Simulation summary

Calculations on Ag2Cd2Ga2Te3Se3 in C2 with r²SCAN yield an enthalpy of formation of -0.5 eV atom⁻¹.